compound & case & functional & remark & result \\
\hline
GaN (gallium(III) nitride) & defect pair of substitutional Al on the Ga site and substitutional Ca on the Ga site, charge +1, spin 1, about C1 symmetry, nucleus: N with 3 Ga at 1.96 to 1.98 Å and 1 Ca at 2.26 Å, 3.84 Å from the atom with the most spin & r2SCAN on HSE06 geometries & - & ¹⁴N NQCC 2.06 MHz; spin density integrated over the atom's Voronoi cell 0.552 electrons \\
adsorbate-free AlN(11-20) & neutral S atom on N's site, in-plane supercell area of 1.07 nm² & HSE06-D3(BJ)//r2SCAN+rVV10 & its k-points omit Γ, so the gap may be too wide; the reference has a trapped carrier, so it depends on that one's depth & calculated slab energy gap with sulfur in the top atomic layer 1.50 eV; slab HOMO w.r.t. the vacuum level, S in the top atomic plane -3.74 eV; LUMO of the slab with S in the top atomic layer vs. vacuum -2.24 eV; calculated HOMO–LUMO gap of the slab, surface states included, S in the second layer 2.05 eV; slab HOMO level with S in the first subsurface atomic layer, relative to vacuum -4.28 eV; lowest unoccupied state of the slab with S in the second layer from the surface, relative to E_vac -2.23 eV \\
HOCl oxidation of the Si–H bond of the Si model cluster Si(SiH3)3–H in water & single-step oxidation in 1 M etchant, 3 extra water molecules treated explicitly & r2SCAN-D4/SMD//B3LYP-D4 & this method missed its lab check & Gibbs energy of the transition state relative to the separated reactants (Si-O forms, H-O forms, Si-H breaks, O-Cl breaks and H transfer, 25 °C) 84.2 kJ/mol \\
amorphous In-Ga oxide (In:Ga = 1:5) & O atom (bonded to 3 Ga; 2.72 Å from the defect) at an O vacancy holding one H (charge +1; as H on metal; the missing O was bonded to 3 Ga; nearest metals Ga at 1.8 Å, Ga at 2.0 Å, Ga at 2.1 Å, Ga at 3.1 Å and Ga at 3.6 Å) & r²SCAN & such values missed their lab check; a learned potential made the glass & ¹⁷O quadrupolar coupling constant C_Q 4.97 MHz; EFG asymmetry parameter η 0.45 \\
amorphous ternary oxide containing gallium and zinc in a mole ratio of 5 to 1 & O atom (bonded to 3 Ga; 3.42 Å from the defect) at an O vacancy (charge +2; the missing O was bonded to 3 Ga; nearest metals Ga at 1.6 Å, Ga at 2.2 Å, Ga at 2.6 Å, Ga at 3.3 Å and Ga at 3.4 Å) & LAK on r2SCAN geometries & such values missed their lab check; a learned potential made the glass; includes a lasting rearrangement of the glass; the sign means little, as η is near 1 & ¹⁷O quadrupolar coupling constant C_Q 4.26 MHz \\
a-InGaZnO (In:Ga:Zn = 2:1:2) & In atom (bonded to 6 O; to 7 O without the defect; 3.52 Å from the defect) at interstitial H (charge -1; as H on metal; nearest metals Zn at 1.7 Å, Zn at 1.7 Å, In at 3.2 Å, In at 3.2 Å and Zn at 3.5 Å) & LAK on r2SCAN geometries & such values missed their lab check, which had only other elements; a learned potential made the glass; usually not the lowest form at this charge & nuclear quadrupole interaction constant C_Q(¹¹⁵In) -192 MHz \\
low-k organosilicate glass (SiCOH) with a 1:1 CH3:Si ratio (Si22C22O33H66 supercell) & reaction Si-CH3 + H2S → Si-SH + CH4 of one molecule with one Si-CH3 bond, d(Si–C) = 1.84 Å for a single typical bond, Si–O = 1.62, 1.63, 1.63 Å and Si–C = 1.84 Å at the attacked Si, leaving C bound to 3 H and 1 Si at 111°, 111°, 111° to the bond & r2SCAN+rVV10 & the glass is a bond-switching model & ΔE_ZPE (free gas + empty glass → pre-reactive complex) 0.06 eV; ZPE(TS) − ZPE(free gas) − ZPE(empty glass) 0.02 eV; reaction zero-point correction ΔZPE (vs. free gas and empty glass, by-product outgassed) 0.07 eV \\
dehydrated amorphous SiO2 surface exposing strained silicon atoms and bearing 1.4 free OH groups per square nanometer & C atom (bonded to 2 H, C and Si) of intact adsorbed (3-aminopropyl)triethoxysilane, adsorbed at a surface density of 0.69 × 10¹⁴ per cm² & HSE06 ΔSCF on r2SCAN+rVV10 geometries & not checked against measurements; one small patch, and a learned potential made the glass; the surface is metastable, as it has a lower form & core-level C 1s binding-energy shift (relative to C bonded to 2 H, C and Si in gaseous APTES) 0.74 eV \\